Computed values

At the RPBE ΔSCF on r2SCAN+rVV10 geometries level, a Cl atom (in ClSi; bonded to Si, and to Ta of the surface) of reacted SiCl2 (split into ClSi (on N and Ta) and Cl (on Ta)) on TaN(100) (cubic, clean, distorted) (adsorption density 0.65 nm⁻²) (remark: not checked against measurements; the thin slab distorts; the surface is metastable, as it has a lower form; includes a rearrangement of the slab; the slab is probably too thin, so it may be 0.4 eV off; other products may be lower) shows a BE(Cl 2p3/2) + Φ(adsorbate-free surface) − BE(Cl 2p3/2, Cl bonded to Si in SiCl₂ gas) of -3.42 eV.
According to r2SCAN ΔSCF on r2SCAN+rVV10 geometries, a Cl atom (bonded to 4 Cu of the surface; one of 2 alike) of reacted Cl2 (split into 2 × Cl (on Cu)) on bare (100)-oriented copper surface (adsorption density 0.99 nm⁻²) (remark: not checked against measurements; other products may be lower) has a Cl 2p3/2 XPS BE shift (ref. Cl bonded to Cl in Cl₂ gas, adsorbate-free surface WF added) of -4.63 eV, an initial-state contribution to the Cl 2p3/2 core-level shift relative to Cl bonded to Cl in gas-phase Cl₂ (work function of the adsorbate-free surface added) of -0.89 eV and a final-state part of ΔBE(Cl 2p3/2) vs. Cl bonded to Cl in Cl₂(g) (work function Φ of the adsorbate-free surface added) of -3.74 eV.
At the r2SCAN ΔSCF on r2SCAN+rVV10 geometries level, a Cl atom (in Cl3Zr; bonded to Zr; one of 2 alike) of the adsorbed product of the step ZrCl4 → ZrCl3* + Cl* on bare Ge(100), with buckled dimers (p(2×2)) (coverage 0.78 per nm²) (remark: not checked against measurements; the product may have lower forms) shows a Cl 2p3/2 XPS chemical shift referenced to the Cl atom bonded to Zr in the free ZrCl₄ molecule of -2.90 eV, an initial-state term of ΔEB(Cl 2p3/2) relative to Cl attached to Zr in ZrCl₄ gas of -1.09 eV and a Cl 2p3/2 BE shift due to final-state effects, referenced to Cl bound to Zr in ZrCl₄ vapor of -1.81 eV.
According to PBEsol ΔSCF on r2SCAN+rVV10 geometries, a Cl atom (bonded to Ta, and to Hf of the surface; one of 2 alike) of intact adsorbed TaCl5 on a-HfO₂ (6.7 F/nm²) (adsorption density 0.84 nm⁻²) (remark: not checked against measurements; one small patch, and a learned potential made the glass; the surface is metastable, as it has a lower form) has an EB(Cl 2p3/2) minus mean EB of the 5 Cl bonded to Ta in gaseous TaCl₅ of -0.71 eV.